Compound	Method	Remark	Rate constant k(25 °C) per path for descent of the step by hopping [s⁻¹]	Rate constant k(100 °C) per path for descent of the step by hopping [s⁻¹]	Rate constant k(250 °C) per path for descent of the step by hopping [s⁻¹]	Rate constant k(400 °C) per path for descent of the step by hopping [s⁻¹]
lone iridium adatom at an A step on Ir(111) whose edge has magnesium in every second site	transition-state theory on PBEsol with r²SCAN+rVV10's prefactor	the same calculation in r2SCAN+rVV10 missed its lab check on barriers; the adatom is metastable, as it's lower once it enters or rearranges the surface; the added element's arrangement is assumed	1.2e-09	2.2e-05	1.7	840
individual Ir adatom at the Ru(0001) B-step with triangular microfacets	transition-state theory on PBEsol	the same calculation in r2SCAN+rVV10 missed its lab check on barriers	17000	700000	4.9e+07	5.1e+08
Mo self-adatom at a close-packed step on Mo(110), Ru impurities filling alternate edge positions	transition-state theory on r²SCAN+rVV10	this method missed its lab check on barriers; the slab's magnetism may be an artefact; the added element's arrangement is assumed	1.4e-06	0.0066	98	20000
a single Rh adatom at a B step (with a triangular microfacet), with Sn in every second site of its edge, of Rh(111)	transition-state theory on r²SCAN+rVV10 with PBEsol's prefactor	this method missed its lab check on barriers; the adatom is metastable, as it's lower once it enters or rearranges the surface; the slab's magnetism may be an artefact; the added element's arrangement is assumed	0.078	36	40000	1.9e+06